First-principles data

MS1 predicts that CsORb (F-43m) has a directionally averaged hole effective mass (harmonic mean) of 2.897 m_e.
DFT-HSE06 predicts that Ba4Hg2BiAsSb2 (Pm) (remark: doubtful) has a directionally averaged hole effective mass (harmonic mean) of 0.301 m_e.
DFT-PBEsol predicts that Ag<sub>2</sub>BiGaSe<sub>4</sub> (I-4) has a directionally averaged hole effective mass (harmonic mean) of 0.577 m_e.
DFT-PBEsol gives I<sub>4</sub>In<sub>2</sub>Se (I4/mmm) a directionally averaged hole effective mass (harmonic mean) of 0.248 m_e.
rVV10 predicts that H<sub>3</sub>LiS<sub>2</sub> (C2/m) (remark: doubtful) has a directionally averaged hole effective mass (harmonic mean) of 1.323 m_e.
mBJ gives Ga<sub>2</sub>O<sub>6</sub>Pb<sub>3</sub> (I4/mmm) a directionally averaged hole effective mass (harmonic mean) of 0.934 m_e.
WC gives O<sub>8</sub>PbRb<sub>2</sub>Se<sub>2</sub> (R-3m) a directionally averaged hole effective mass (harmonic mean) of 2.815 m_e.
r²SCAN+D3(BJ) gives CdZn4SSe4 (I-4m2) a directionally averaged hole effective mass (harmonic mean) of 0.313 m_e.
DFT-r2SCAN predicts that In<sub>2</sub>N<sub>4</sub>ZnZr (Pm) has a directionally averaged hole effective mass (harmonic mean) of 0.444 m_e.
DFT (LDA) predicts that Cs<sub>2</sub>Li<sub>2</sub>Te<sub>4</sub>Ti (C222) has a directionally averaged hole effective mass (harmonic mean) of 0.558 m_e.
DFT (LDA) gives InC<sub>3</sub>O<sub>6</sub>H<sub>3</sub> (R3m) a directionally averaged hole effective mass (harmonic mean) of 1.622 m_e.
mBEEF gives CaO<sub>8</sub>Sn<sub>3</sub>Sr (Cm) a directionally averaged hole effective mass (harmonic mean) of 6.072 m_e.